Computed values

Crystal	Symmetry	Functional	ΔE$_f$ [eV atom⁻¹]
SiGe	P3m1, no. 156	r2SCAN	0.0